Simulation summary

r2SCAN molecular dynamics predicts that one impact of a neutral 50 eV Ar atom on Si(100)-(2×1), with one H on each dimer atom (incident at 75° from the normal, on a line that passes 1.98 Å from H 1.4 Å above the top and 1.01 Å from H 1.4 Å above the top, slab at 0 K, depths below the host's highest atom, negative above it) (remark: one trajectory, not a mean) has a projectile depth d(t = 234 fs) of -4.25 Å.
r2SCAN molecular dynamics gives one impact of a neutral 50 eV Ar atom on (0001) surface of β-Si₃N₄ bearing 6.0 OH and 6.0 NH per nm² (incident along the normal, on a line that passes 1.51 Å from H 1.1 Å above the top and 0.44 Å from H 0.5 Å above the top, slab at 0 K, depths below the host's highest atom, negative above it) (remark: one trajectory, not a mean) a projectile depth d(t = 0.8 fs) of -3.66 Å, a projectile depth d(t = 5 fs) of -3.01 Å, a projectile depth d(t = 9.2 fs) of -2.36 Å, a projectile depth d(t = 13.4 fs) of -1.73 Å, a projectile depth d(t = 18.4 fs) of -1.07 Å and a projectile depth d(t = 24.9 fs) of -0.47 Å.
r2SCAN molecular dynamics predicts that one impact of a neutral 25 eV F atom on reconstructed amorphous SiO₂ with F (incident along the normal, on a line that passes 0.56 Å from F 1.4 Å below the top and 0.92 Å from Si 2.3 Å below the top, slab at 0 K, depths below the host's highest atom, negative above it) (remark: the slab is thin for this impact; one trajectory, not a mean; a learned potential made the glass) has a projectile depth d(t = 0.6 fs) of -1.40 Å, a projectile depth d(t = 4.5 fs) of -0.77 Å, a projectile depth d(t = 8.5 fs) of -0.15 Å, a projectile depth d(t = 13.8 fs) of 0.55 Å, a projectile depth d(t = 21.3 fs) of 0.95 Å and a projectile depth d(t = 29.9 fs) of 1.23 Å.
r2SCAN molecular dynamics gives one impact of a neutral 25 eV Kr atom on clean (110)-oriented molybdenum surface (incident along the normal, aimed at a point 0.1 Å from the highest Mo atom, on a line that passes 0.10 Å from Mo at the top and 1.47 Å from Mo 2.1 Å below the top, slab at 0 K, depths below the host's highest atom, negative above it) (remark: one trajectory, not a mean) a projectile depth d(t = 79.9 fs) of -1.82 Å, a projectile depth d(t = 119.8 fs) of -2.48 Å, a projectile depth d(t = 155 fs) of -3.09 Å and a projectile depth d(t = 191 fs) of -3.72 Å.
r2SCAN molecular dynamics gives one impact of a neutral 5 eV F atom on unsupported monolayer graphene (incident along the normal, aimed at a point 0.1 Å from the highest C atom, on a line that passes 0.10 Å from C at the top and 1.36 Å from C at the top, slab at 0 K, depths below the host's highest atom, negative above it) (remark: one trajectory, not a mean) a projectile depth d(t = 1.1 fs) of -2.96 Å, a projectile depth d(t = 8.9 fs) of -2.33 Å, a projectile depth d(t = 16.7 fs) of -1.70 Å, a projectile depth d(t = 24.7 fs) of -1.19 Å, a projectile depth d(t = 32.6 fs) of -1.29 Å and a projectile depth d(t = 53 fs) of -1.93 Å.
r2SCAN molecular dynamics gives one impact of a neutral 50 eV Ar atom on monoclinic-phase HfO₂(-111) without adsorbates (incident at 75° from the normal, on a line that passes 0.52 Å from O at the top and 1.84 Å from Hf 0.9 Å below the top, slab at 0 K, depths below the host's highest atom, negative above it) (remark: one trajectory, not a mean) a projectile depth d(t = 112.5 fs) of -3.09 Å.